DFT results

Sc2MoO6 (P212121, orthorhombic) by r²SCAN => magnetization M 0.00 Bohr magnetons per atom